Calculated properties

Compound, Symmetry, Theory, Bulk modulus B [GPa]
tetragonal FeNi9Al2, P4/mmm, r²SCAN, 205
orthorhombic ZrCu2P2, Cmcm, r²SCAN, 149
hexagonal SrMg6Zn4, P-6m2, r²SCAN, 45
monoclinic V6Mo, C2/m, r²SCAN, 156
rhombohedral Sr4MgZn2, R-3m, r²SCAN, 20
tetragonal LaCoAl5, P4/mmm, r²SCAN, 88
tetragonal Ca2CoIr3Ga4, P-4m2, r²SCAN, 115
orthorhombic Y12Ni5In, Immm, r²SCAN, 58